First-principles data

| crystal | space group | functional | magnetic moment per atom [μB per atom] |
|---|---|---|---|
| rhombohedral Li$_2$Zr(CN$_2$)$_3$ | R$\bar{3}$c, #167 | r2SCAN+D4 | 0.00 |
| Sr2CaC3S | P21 | BEEF-vdW | 0.00 |
| orthorhombic K$_2$Zn$_2$SbP | Pmm2, #25 | r2SCAN | 0.00 |
| W2ReB12 | Cmcm | r2SCAN | 0.00 |
| tetragonal Zn$_2$GeSiSb$_4$ | I$\bar{4}$, #82 | r2SCAN+rVV10 | 0.00 |
| tetragonal Li$_2$BaS$_2$ | I4/mmm, #139 | r2SCAN+rVV10 | 0.00 |
| triclinic Sr(HCO$_2$)(OH) | P$\bar{1}$, #2 | r2SCAN | 0.00 |
| tetragonal SrHgCl$_4$ | I4$_1$/a, #88 | r2SCAN+rVV10 | 0.00 |
| Cs4Ge2BrCl7 | Cm | r2SCAN+rVV10 | 0.00 |
| orthorhombic lithium indium sulfide | Pna2$_1$, #33 | r2SCAN | 0.00 |
| cubic Nb$_3$Ir | Pm$\bar{3}$n, #223 | r2SCAN | 0.00 |
| hexagonal Mg$_3$NiPt$_2$Sn$_3$ | P$\bar{6}$2m, #189 | r2SCAN | 0.00 |
| cubic Ti$_3$AuO | Pm$\bar{3}$m, #221 | r2SCAN+rVV10 | 0.38 |
| tetragonal KCu$_2$Hg$_4$ | P4/mmm, #123 | r2SCAN+rVV10 | 0.00 |
| orthorhombic ScGeAsS$_2$ | Pmn2$_1$, #31 | r2SCAN | 0.00 |
| tetragonal CaSnH | P4/nmm, #129 | r2SCAN | 0.00 |
| rhombohedral KSb(PO$_4$)$_2$ | R$\bar{3}$, #148 | r2SCAN | 0.00 |
| orthorhombic KBa$_4$Zn$_2$Al$_3$Bi | Amm2, #38 | r2SCAN | 0.00 |
| Ir2BeZn | Fm-3m | r2SCAN | 0.00 |
| Th4Sb3 | I-43d | r2SCAN | 0.29 |
| hexagonal gallium(III) bromide | P6$_3$/mmc, #194 | r2SCAN+D4 | 0.00 |
| hexagonal ScVC$_2$ | P$\bar{6}$m2, #187 | LDA | 0.00 |
| Rb2Na2ZnP2 | R-3m | r2SCAN | 0.00 |
| YAlC | Cmcm | PBEsol | 0.00 |
| monoclinic YCu$_2$ScTe$_4$ | P2/m, #10 | HSE06 | 0.00 |
| orthorhombic antimony oxybromide | Pmn2$_1$, #31 | r2SCAN+rVV10 | 0.00 |
| orthorhombic RbKLa$_2$Ti$_4$O$_{12}$ | Amm2, #38 | r2SCAN | 0.00 |
| BaMoOsP2 | I-4m2 | BEEF-vdW | 0.00 |
| monoclinic KCoTiO$_4$ | C2, #5 | r2SCAN+rVV10 | 0.00 |
| Li4MgSb2 | P3m1 | r2SCAN | 0.00 |
| orthorhombic KAuSe | Cmcm, #63 | r2SCAN+rVV10 | 0.00 |
| cubic K$_2$Ba$_2$O$_3$ | I2$_1$3, #199 | r2SCAN | 0.00 |